Relaxed structures from a DFT study of W on Hf's site next to interstitial O in HfO2 (P21/c)

They can include metastable forms, forms that only their symmetry keeps from distorting, and reference structures, such as a clean host or a free molecule. Many lattices were held, and may come from another functional. Learned potentials proposed many of the starting structures, and made any amorphous part.

A supercell with the defect (47 Hf, 97 O and 1 W atoms, charge -1, net moment 1 μB), relaxed in HSE06:
145
Lattice="-4.2489 10.3633 -5.2169 4.2489 10.3633 5.2169 11.0918 -5.1816 -5.2374" pbc="T T T"
Hf 7.736 5.458 -8.994
O 6.206 6.542 -7.97
O 6.712 3.916 -7.75
O 6.648 9.05 -7.728
O 8.574 6.112 -7.132
O 8.383 0.714 -6.995
O 3.38 6.071 -7.03
O 8.484 11.248 -7.047
Hf 5.081 10.158 -6.757
Hf 5.094 4.957 -6.744
Hf 7.603 2.526 -6.398
Hf 2.164 7.568 -6.281
Hf 7.32 7.558 -6.331
O 9.046 -1.761 -6.053
O 3.888 3.476 -6.029
O -1.227 8.631 -5.983
O 3.897 8.673 -6.027
O 9.011 8.663 -6.032
O 8.776 4.17 -5.52
O 10.847 -3.922 -5.374
O 5.758 6.445 -5.378
O 10.793 6.365 -5.38
O 10.839 11.614 -5.374
O 5.784 1.279 -5.342
O 10.841 1.252 -5.335
O 0.612 6.433 -5.309
O 0.621 11.629 -5.332
O 5.743 11.619 -5.33
O 6.187 3.926 -5.126
O 1.091 9.091 -5.082
O 6.232 9.101 -5.124
O 8.136 1.769 -4.521
O 8.055 6.883 -4.451
O 2.96 6.886 -4.439
O 2.938 12.05 -4.424
O 8.063 12.083 -4.431
O -2.247 12.212 -4.427
Hf 9.766 -2.358 -4.158
Hf 4.679 2.792 -4.165
Hf 4.667 7.98 -4.154
Hf 9.754 7.971 -4.152
Hf 9.776 2.882 -4.072
Hf -0.476 13.179 -4.136
Hf 4.638 13.166 -4.106
Hf 9.785 13.177 -4.148
Hf -0.571 7.987 -4.006
Hf 11.974 0.231 -3.715
Hf 6.893 0.276 -3.749
Hf 6.935 5.35 -3.721
Hf 1.777 5.392 -3.707
Hf 11.958 5.398 -3.736
Hf 11.958 10.548 -3.706
Hf 1.726 10.566 -3.687
Hf 6.891 10.574 -3.697
Hf 6.881 15.773 -3.67
O -1.464 9.838 -3.606
O 8.602 -0.84 -3.446
O 3.486 4.293 -3.421
O 3.465 9.468 -3.41
O 8.6 9.49 -3.418
O 3.463 14.666 -3.374
O 8.603 14.669 -3.41
O 8.495 4.153 -3.143
O 5.357 6.495 -2.766
O 10.443 11.736 -2.764
O 5.316 1.328 -2.732
O 10.431 1.363 -2.713
O 0.26 6.471 -2.723
O 10.406 6.5 -2.738
O 0.159 11.695 -2.701
O 5.319 11.684 -2.718
O 5.306 16.89 -2.706
O 5.79 -1.314 -2.496
O 0.663 3.84 -2.511
O 5.791 3.838 -2.501
O 10.913 3.872 -2.497
O 5.789 9.024 -2.51
O 10.886 9.008 -2.512
O 0.668 9.096 -2.466
O 0.659 14.201 -2.499
O 5.778 14.213 -2.485
O -1.577 8.123 -2.035
O 7.658 0.944 -1.872
O 2.489 0.867 -1.795
O 2.533 6.07 -1.821
O 7.658 6.099 -1.823
O 12.718 6.053 -1.849
O 2.51 11.247 -1.822
O 7.639 11.249 -1.827
O 2.491 16.418 -1.805
Hf 4.235 4.971 -1.553
W -1.03 10.011 -1.608
Hf 4.206 -0.238 -1.496
Hf -0.907 4.972 -1.526
Hf 9.327 4.961 -1.461
Hf 4.207 10.138 -1.541
Hf 9.381 10.198 -1.524
Hf -0.898 15.33 -1.534
Hf 4.202 15.324 -1.502
Hf 1.33 2.404 -1.11
Hf 6.443 2.381 -1.078
Hf 11.564 2.372 -1.078
Hf 1.293 7.547 -1.095
Hf 6.472 7.567 -1.098
Hf 11.558 7.553 -1.098
Hf 1.276 12.693 -1.097
Hf 6.441 12.73 -1.086
Hf 1.322 17.92 -1.092
O 3.057 3.47 -0.826
O 13.273 3.472 -0.816
O 3.022 8.649 -0.806
O 8.17 8.694 -0.784
O 3.016 13.815 -0.802
O 8.117 3.51 -0.688
O 4.895 6.453 -0.139
O 10.003 6.459 -0.09
O 4.865 11.616 -0.121
O 0.229 3.944 0.103
O 5.347 3.934 0.115
O 10.471 3.924 0.13
O 0.17 9.076 0.06
O 5.349 9.112 0.103
O 10.49 9.121 0.109
O 0.223 14.259 0.114
O 5.34 14.274 0.11
O 0.249 19.481 0.102
O 2.056 6.91 0.786
O 7.207 6.895 0.791
O 12.313 6.895 0.788
O 2.029 12.079 0.794
O 7.193 12.06 0.784
O 2.013 17.259 0.813
Hf 3.78 7.989 1.059
Hf 8.914 8.014 1.088
Hf 3.766 13.167 1.065
Hf 6.014 5.402 1.517
Hf 6.006 10.579 1.521
O 2.613 4.341 1.796
O 2.587 9.487 1.789
O 7.704 9.471 1.841
O 2.614 14.683 1.79
O 4.443 6.515 2.471
O 4.432 11.692 2.475
O 4.901 9.025 2.707
Hf 3.342 10.152 3.668
